formula; space group; case; theory; remark; result
amorphous In-Ga oxide (In:Ga = 1:2); -; "metal with a share of the trapped electrons at interstitial H (charge -1; with two electrons trapped on metals)"; HSE06 on r2SCAN geometries; "such values missed their lab check; a learned potential made the glass; some sites aren't minima in HSE06; most sites include a lasting rearrangement of the glass; most sites are probably less stable than at charge +1"; "size of the quadrupole coupling C_Q of ⁷¹Ga (mean over 19 sites where that is Ga) 23.6 MHz; size of the quadrupole coupling C_Q of ⁷¹Ga (lowest of 19 sites where that is Ga) 13.3 MHz; size of the quadrupole coupling C_Q of ⁷¹Ga (highest of 19 sites where that is Ga) 38.4 MHz; scatter (1σ) of the size of the quadrupole coupling C_Q of ⁷¹Ga (over 19 sites where that is Ga) 8.4 MHz"
low-density amorphous structure of InGaZnO4 at 5.53 grams per cubic centimetre; -; "O atom (bonded to 1 In and 3 Zn; 3.72 Å from the defect) at interstitial H (charge +1; as a hydroxyl; nearest metals Zn at 2.4 Å, Ga at 2.7 Å, Zn at 2.8 Å, Ga at 2.8 Å and Zn at 2.9 Å)"; r2SCAN meta-GGA; "not checked against measurements; a learned potential made the glass; without the cell's charged background, about 0.2 eV higher per unit of positive charge; with the core hole its sign may differ"; "initial-state O 1s binding-energy shift (relative to its element's mean in the defect-free film) 0.69 eV; initial-state O 1s binding-energy shift (relative to the same atom without the defect) 0.27 eV"
amorphous HfO2 on monolayer MoS2; -; "O atom (bonded to 1 H at 0.96 Å and 2 Hf at 2.10 to 2.16 Å; bonded to the added H; 1.1 Å into the amorphous HfO2 from the interface) at Cl on S's site with added H (charge 0; spin moment 2 μB; 0.5 Å into the monolayer MoS2 from the interface) in a stack"; HSE06 ΔSCF on HSE06+D3(BJ) geometries; "atoms' shifts narrowly missed their lab check; one small model of the interface; the mean of any spin-split line"; core-level O 1s binding-energy shift (relative to the mean line inside the amorphous HfO2 without the defect) 1.66 eV
the aqueous cleavage of the Si-H bond of SiH2(OH)-H by water; -; 3 further explicit waters, in pure water, an alternative to the lowest path found, direct path with no adduct; ωB97M-V/C-PCM//B3LYP-D4; this method missed its lab check; Gibbs energy barrier at 25 °C (largest rise from the reactants or any minimum reached first) 117.6 kJ/mol
freestanding (100)-oriented HfO2 thin film 6 cation layers thick, cut from the ferroelectric orthorhombic Pca2_1 phase; -; polar axis along c, 1 NH3 adsorbed on each surface per 25 Å² cell; one-shot HSE06 on r2SCAN+rVV10 orbitals and geometries; "not checked against measurements; the bare film is only metastable"; energy change from the bare film (per NH3 taken up, negative if favorable) -1.019 eV
gallium antimonide; F-43m; Sb recoil, struck atom bonded to 4 Ga, 13.1 eV transferred, single event, 144 atoms per cell, 0 K, initial momentum along [1 0.08 0.09], 55° off the direction to a bonded atom, Ga lying 4.8 Å downrange at a lateral offset of 1.6 Å; r2SCAN molecular dynamics; -; "kinetic energy of the struck atom (at 7.68 fs) 12.54 eV; kinetic energy of the struck atom (at 10.2 fs) 12.15 eV; kinetic energy of the struck atom (at 15.38 fs) 11.15 eV; kinetic energy of the struck atom (at 23.63 fs) 9.41 eV; kinetic energy of the struck atom (at 35.83 fs) 7.46 eV; kinetic energy of the struck atom (at 53.03 fs) 5.85 eV"
gas-phase dissociative electron attachment e⁻ + Mn(iPr-amd)2 → Mn(iPr-amd)⁻ + iPr-amd; -; iPr-amd: N,N'-diisopropylacetamidinato; ωB97M-V//ωB97X-D3(BJ); not checked against measurements; thermochemical threshold energy at 0 K 3.73 eV
interstitial N near the interface of SiO2 on Si3N4; -; 1.7 Å into the amorphous SiO2 from interface 1, bonded to 3 Si at charge +1, bonded to 2 Si at charge -3; HSE06 hybrid DFT; "one site in one model; a metastable level; includes a wider rearrangement of the stack; the defect moves or rebonds away from this site; not converged with the cell's size; its depth differs with its charge; this method missed its lab check"; "transition level above valence band of amorphous Si3N4 (-1/-2) 1.86 eV; transition level below conduction band of amorphous Si3N4 (-1/-2) 2.58 eV; transition level above valence band of amorphous SiO2 (-1/-2) 4.27 eV; transition level below conduction band of amorphous SiO2 (-1/-2) 3.20 eV; transition level above valence band of amorphous Si3N4 (-2/-3) 1.77 eV; transition level below conduction band of amorphous Si3N4 (-2/-3) 2.68 eV"
gallium nitride; -; (Mn_Ga–B_Ga) defect complex, charge 0, spin 2, about C1 symmetry, nucleus: Ga with 4 N at 1.92 to 1.95 Å, 3.2 Å from the atom with the most spin; DD-PBE0 on HSE06 geometries; the isotropic part lacks core polarization; "isotropic ⁶⁹Ga hyperfine coupling a 13.2 MHz; axial ⁶⁹Ga hyperfine coupling b (A∥ = a + 2b) 0.94 MHz"
defect complex of C_O and F near the interface of amorphous HfO2 on amorphous In2O3; -; 6.4 Å from interface 1 on the amorphous In2O3 side; HSE06 hybrid DFT; "one site in one model; includes a wider rearrangement of the stack; an unsure charge correction; its depth differs with its charge; not checked against measurements"; binding energy (positive if bound) relative to a free F atom (charge +5 before and after) 6.47 eV
non-crystalline Ga-Zn oxide of metal composition Ga:Zn = 1:1; -; "Ga atom (bonded to 4 O; 2.98 Å from the defect) at an O vacancy (charge +2; the missing O was bonded to 2 Ga and 1 Zn; nearest metals Zn at 1.8 Å, Ga at 2.0 Å, Ga at 2.4 Å, Ga at 3.0 Å and Zn at 3.2 Å)"; r2SCAN meta-GGA; "not checked against measurements; a learned potential made the glass; without the cell's charged background, about 0.2 eV higher per unit of positive charge; with the core hole its sign may differ"; "initial-state Ga 1s binding-energy shift (relative to its element's mean in the defect-free film) 0.43 eV; initial-state Ga 1s binding-energy shift (relative to the same atom without the defect) 0.18 eV"
one Cr atom on free-standing monolayer 1H-MoS2 with two S vacancies, one in each face and as close as they can be, at 2% biaxial tension; -; -; r2SCAN+rVV10; "not checked against measurements; the top is a crossing of two electronic states; assumes that the spin changes freely"; barrier to pass through the sheet from where it lands 2.30 eV
non-crystalline In-Ga oxide of metal composition In:Ga = 1:5; -; "Ga atom (bonded to 5 O; 3.68 Å from the defect) at an O vacancy holding one H (charge -1; as H on metal; the missing O was bonded to 1 In and 2 Ga; nearest metals Ga at 1.7 Å, In at 1.9 Å, Ga at 2.1 Å, Ga at 3.1 Å and Ga at 3.6 Å)"; r2SCAN meta-GGA; "such values missed their lab check; a learned potential made the glass; metals trap two of the electrons, and in HSE06 such forms are almost never as stable as charge +1"; "quadrupole coupling C_Q of ⁷¹Ga -12.5 MHz; field-gradient asymmetry η 0.78"
N2O* → NO* + N* on Pt(111); -; -; rev-vdW-DF2; "this method missed its lab check; an earlier saddle may be higher"; "activation barrier from the adsorbed reactant 0.32 eV; energy of the transition state relative to the gas-phase reactant 0.11 eV"
Y,Mo-codoped polar orthorhombic HfO2 (Pca2₁) with 6.25% Y and 3.12% Mo on the cation sites; -; fully relaxed at zero stress, one Hf29Y2MoO64 special quasirandom structure, uniform switching path that exchanges the polar and spacer layers; DFT-LDA; "not checked against measurements; another path to the same state is lower"; switching barrier 125.9 meV per formula unit
atomic H adsorbed on Al-terminated Al3Ta(110) precovered with 2.9 I per nm²; -; 1.4 nm² cell; rev-vdW-DF2; -; shortest bond from adsorbate H to surface Ta 1.79 Å